Mg3NiO4 [Pm-3m] by HSE06+D3 => computed minimum direct band gap 5.55 eV, density ρ 4.56 g cm⁻³
Cs₂MgSiTe₄ [I4̄2m] by HSE06 => computed minimum direct band gap 2.44 eV
Na₂ZnS₂ [Ibam] by HSE06 => computed minimum direct band gap 3.63 eV
ZnIn2Te4 [I-4] by HSEsol => computed minimum direct band gap 1.71 eV, density ρ 5.82 g cm⁻³, decomposition energy ΔE_d (compound minus competing phases) -17 meV/atom; vs experimental value: smallest direct gap = 1.87 eV (reflectivity), density = 5.83 g/cm³ (defect chalcopyrite)
TlBiGe3Te5 [R3m] by HSE06 => computed minimum direct band gap 0.83 eV
Ra₂SbCl [Fm3̄m] by HSEsol => computed minimum direct band gap 1.85 eV, density ρ 6.99 g cm⁻³, decomposition energy ΔE_d (compound minus competing phases) 58 meV/atom
Ba₃ZnON₂ [P4/mmm] by HSE06 => computed minimum direct band gap 1.29 eV
Cr₂Ta₄O₁₃ [C2/m] by PBE => computed minimum direct band gap 1.15 eV